Computed values

| formula | space group | case | theory | remark | CBM effective mass [m0] | experiment |
|---|---|---|---|---|---|---|
| trigonal tellurium | P3_121, trigonal | - | revPBE | doubtful: it relaxed to a cell whose proportions differ from the given one's by over 8% | 0.09 | electron mass = 0.08 m_e (density-of-states) |
| ordered Ge0.5Si0.5O2 | Fmmm, orthorhombic | - | revPBE | - | 0.57 | - |
| cristobalite-like boron phosphate | - | - | LDA | - | 0.58 | - |
| NaSrIn3P4 | P-43m | - | GGA-PBE | doubtful: the gap is so narrow that the bands may be inverted | 0.05 | - |
| Al3PAs2 | P3m1, trigonal | +3% [11-20]/[0001] shear strain | LDA | - | 0.32 | - |
| Zr2TiGeO8 | Cm | at 5 GPa | r²SCAN | - | 1.79 | - |
| ordered Cd0.5Hg0.5Co2O4 | F-43m, cubic | - | revPBE | - | 0.81 | - |
| ordered W0.75Mo0.25O3 | I4mm, tetragonal | at a pressure of 12 GPa | RPBE | doubtful | 0.23 | - |
| ScPb2TaO6 | Pmm2 | -1% uniaxial strain along [100] | mBJ | - | 0.39 | - |
| WSSe | Cm, monoclinic | uniaxial ε_[010] = +3%, ε⊥ = 0 | GLLB-SC | - | 0.49 | - |
| LaAlGa2O6 | R3, rhombohedral | - | LDA (VWN) | - | 0.33 | - |
| MgZn7S6Se2 | P3m1 | +3% biaxial strain in the (0001) plane | r²SCAN | - | 0.18 | - |